formula; symmetry; case; method; remark; result
Cu2Al3; P-3m1, trigonal; unsupported (10-10) film with a thickness of 1.14 nm, made, 10 atomic layers, both faces Al-terminated, 300 K, current along [1-210]; PBEsol on rescaled r2SCAN geometries; not checked against measurements; "conductance per unit width in the ballistic limit (Fermi energy shifted by -0.2 eV) 10.4 G₀/nm; conductance per unit width in the ballistic limit (Fermi energy shifted by -0.1 eV) 9.79 G₀/nm; conductance per unit width in the ballistic limit (Fermi energy shifted by +0.1 eV) 9.31 G₀/nm; conductance per unit width in the ballistic limit (Fermi energy shifted by +0.2 eV) 10.5 G₀/nm"
purple plague (AuAl2); Fm-3m, cubic; unsupported (111) film with a thickness of 3.12 nm, made, 27 atomic layers, both faces Al-terminated and cut 0.87 Å above the next Au layer, 300 K, current along [1-21]; r2SCAN; not checked against measurements; "ballistic conductance per unit width 25.4 G₀/nm; area-specific ballistic conductance G_bal/A 0.631 ×10¹⁵ S/m²; ballistic conductance per area normalized to the bulk value 0.853; (σ/τ)/(σ/τ)_bulk at equal constant τ 0.642"
WSi2; I4/mmm; free-standing 1.14 nm thick (110) film, 5 atomic layers, with 5.6 O atoms/nm² adsorbed in an ordered layer on the top face, 300 K, current along [1-10]; r2SCAN; not checked against measurements; "ballistic conductance per unit width 4.83 G₀/nm; area-specific ballistic conductance G_bal/A 0.329 ×10¹⁵ S/m²; ballistic conductance per area normalized to the bulk value 2.51; (σ/τ)/(σ/τ)_bulk at equal constant τ 0.923; ballistic conductance relative to the clean film along the same crystal direction 0.786"
niobium phosphide (NbP); I4_1md, tetragonal; unsupported (100) film with a thickness of 0.67 nm, made, 4 atomic layers, with 2.6 O atoms/nm² adsorbed in an ordered layer on the top face, 300 K, current along [001]; r2SCAN; "not checked against measurements; magnetic here, unlike the bulk, perhaps spuriously; functionals differ widely on its moments"; "conductance per unit width in the ballistic limit (Fermi energy shifted by -0.2 eV) 1.36 G₀/nm; conductance per unit width in the ballistic limit (Fermi energy shifted by -0.1 eV) 1.83 G₀/nm; conductance per unit width in the ballistic limit (Fermi energy shifted by +0.1 eV) 1.98 G₀/nm; conductance per unit width in the ballistic limit (Fermi energy shifted by +0.2 eV) 1.67 G₀/nm"
Ru2Al3; I4/mmm, tetragonal; unsupported (101) film with a thickness of 0.36 nm, made, 6 atomic layers, both faces Al-terminated and cut 0.58 Å above the next Al layer, 300 K, current along [010]; r2SCAN; "not checked against measurements; partly reconstructed from the ideal cut"; "conductance per unit width in the ballistic limit (Fermi energy shifted by -0.2 eV) 3.50 G₀/nm; conductance per unit width in the ballistic limit (Fermi energy shifted by -0.1 eV) 3.29 G₀/nm; conductance per unit width in the ballistic limit (Fermi energy shifted by +0.1 eV) 2.74 G₀/nm; conductance per unit width in the ballistic limit (Fermi energy shifted by +0.2 eV) 2.69 G₀/nm"
titanium disilicide (TiSi2); Fddd, orthorhombic; unsupported (001) film with a thickness of 2.98 nm, made, with a the shortest axis and c the longest, 14 atomic layers, with 5.1 N atoms/nm² adsorbed in an ordered layer on the top face, 300 K, current along [100]; PBEsol on rescaled r2SCAN geometries; "not checked against measurements; functionals differ widely on its moments"; "ballistic conductance per unit width 20.8 G₀/nm; area-specific ballistic conductance G_bal/A 0.542 ×10¹⁵ S/m²; ballistic conductance per area normalized to the bulk value 0.806; (σ/τ)/(σ/τ)_bulk at equal constant τ 0.606; ballistic conductance relative to the clean film along the same crystal direction 0.992"
OsAl; Pm-3m, cubic; unsupported (110) film with a thickness of 0.64 nm, made, 3 atomic layers, 300 K, current along [001]; RPBE on rescaled r2SCAN geometries; not checked against measurements; "conductance per unit width in the ballistic limit (Fermi energy shifted by -0.2 eV) 8.85 G₀/nm; conductance per unit width in the ballistic limit (Fermi energy shifted by -0.1 eV) 8.62 G₀/nm; conductance per unit width in the ballistic limit (Fermi energy shifted by +0.1 eV) 9.46 G₀/nm; conductance per unit width in the ballistic limit (Fermi energy shifted by +0.2 eV) 8.00 G₀/nm"
OsSi; Pm-3m; free-standing 1.46 nm thick (110) film, 7 atomic layers, 300 K, current along [001]; PBEsol on rescaled r2SCAN geometries; not checked against measurements; "conductance per unit width in the ballistic limit (Fermi energy shifted by -0.2 eV) 13.7 G₀/nm; conductance per unit width in the ballistic limit (Fermi energy shifted by -0.1 eV) 12.6 G₀/nm; conductance per unit width in the ballistic limit (Fermi energy shifted by +0.1 eV) 11.0 G₀/nm; conductance per unit width in the ballistic limit (Fermi energy shifted by +0.2 eV) 10.6 G₀/nm"
ScAl; Pm-3m, cubic; unsupported (110) film with a thickness of 1.19 nm, made, 5 atomic layers, 300 K, current along [001]; PBEsol on rescaled r2SCAN geometries; not checked against measurements; "conductance per unit width in the ballistic limit (Fermi energy shifted by -0.2 eV) 5.03 G₀/nm; conductance per unit width in the ballistic limit (Fermi energy shifted by -0.1 eV) 5.52 G₀/nm; conductance per unit width in the ballistic limit (Fermi energy shifted by +0.1 eV) 7.04 G₀/nm; conductance per unit width in the ballistic limit (Fermi energy shifted by +0.2 eV) 7.30 G₀/nm"
copper dialuminide (CuAl2); I4/mcm, tetragonal; unsupported (100) film with a thickness of 0.8 nm, made, 8 atomic layers, both faces Al-terminated and cut 1.09 Å above the next Al layer, with 3.5 Cl atoms/nm² adsorbed in an ordered layer on the top face, 300 K, current along [001]; r2SCAN; not checked against measurements; "ballistic conductance per unit width 7.86 G₀/nm; area-specific ballistic conductance G_bal/A 0.762 ×10¹⁵ S/m²; ballistic conductance per area normalized to the bulk value 0.683; (σ/τ)/(σ/τ)_bulk at equal constant τ 0.514; ballistic conductance relative to the clean film along the same crystal direction 0.930"
Au; Fm-3m; free-standing 1.19 nm thick (111) film, 5 atomic layers, with 6.8 Cl atoms/nm² adsorbed in an ordered layer on the top face, 300 K, current along [10-1]; PBEsol on rescaled r2SCAN geometries; "not checked against measurements; the adsorbed atoms are so close that they probably repel and overlap"; "ballistic conductance per unit width 10.8 G₀/nm; area-specific ballistic conductance G_bal/A 0.711 ×10¹⁵ S/m²; ballistic conductance per area normalized to the bulk value 0.774; (σ/τ)/(σ/τ)_bulk at equal constant τ 0.529; ballistic conductance relative to the clean film along the same crystal direction 0.759"
tantalum nitride (TaN); Fm-3m, cubic; unsupported (111) film with a thickness of 0.64 nm, made, 5 atomic layers, both faces Ta-terminated, 300 K, current along [1-21]; RPBE on rescaled r2SCAN geometries; not checked against measurements; "conductance per unit width in the ballistic limit (Fermi energy shifted by -0.2 eV) 4.51 G₀/nm; conductance per unit width in the ballistic limit (Fermi energy shifted by -0.1 eV) 4.87 G₀/nm; conductance per unit width in the ballistic limit (Fermi energy shifted by +0.1 eV) 7.15 G₀/nm; conductance per unit width in the ballistic limit (Fermi energy shifted by +0.2 eV) 7.67 G₀/nm"
Al3Ir; P6_3/mmc, hexagonal; unsupported (11-20) film with a thickness of 1.07 nm, made, 5 atomic layers, 300 K, current along [0001]; RPBE on rescaled r2SCAN geometries; not checked against measurements; "ballistic conductance per unit width 3.45 G₀/nm; area-specific ballistic conductance G_bal/A 0.247 ×10¹⁵ S/m²; ballistic conductance per area normalized to the bulk value 0.656; (σ/τ)/(σ/τ)_bulk at equal constant τ 0.503"
tantalum disilicide (TaSi2); P6_222, hexagonal; unsupported (10-11) film with a thickness of 0.78 nm, made, 20 atomic layers, both faces Si-terminated and cut 0.67 Å above the next Si layer, 300 K, current along [11-2-3]; RPBE on rescaled r2SCAN geometries; not checked against measurements; "ballistic conductance per unit width 1.93 G₀/nm; area-specific ballistic conductance G_bal/A 0.190 ×10¹⁵ S/m²; ballistic conductance per area normalized to the bulk value 0.512; (σ/τ)/(σ/τ)_bulk at equal constant τ 0.168"
cobalt monosilicide (CoSi); P2_13, cubic; unsupported (111) film with a thickness of 0.76 nm, made, 12 atomic layers, unlike faces with the top one Co-terminated and cut 0.71 Å above the next Si layer, with 3 H atoms/nm² adsorbed in an ordered layer on the top face, 300 K, current along [1-21]; PBEsol on rescaled r2SCAN geometries; "not checked against measurements; functionals differ widely on its moments"; "ballistic conductance per unit width 2.14 G₀/nm; area-specific ballistic conductance G_bal/A 0.219 ×10¹⁵ S/m²; ballistic conductance per area normalized to the bulk value 2.84; (σ/τ)/(σ/τ)_bulk at equal constant τ 1.77; percentage of ballistic conductance carried by majority-spin electrons 44 %; ballistic conductance relative to the clean film along the same crystal direction 0.767"
cobalt (Co); Fm-3m, cubic; unsupported (110) film with a thickness of 1.84 nm, made, 15 atomic layers, 300 K, current along [001]; r2SCAN on rescaled PBEsol geometries; "not checked against measurements; a lower magnetic state may have been missed"; "conductance per unit width in the ballistic limit (Fermi energy shifted by -0.2 eV) 24.7 G₀/nm; conductance per unit width in the ballistic limit (Fermi energy shifted by -0.1 eV) 25.6 G₀/nm; conductance per unit width in the ballistic limit (Fermi energy shifted by +0.1 eV) 28.5 G₀/nm; conductance per unit width in the ballistic limit (Fermi energy shifted by +0.2 eV) 29.6 G₀/nm"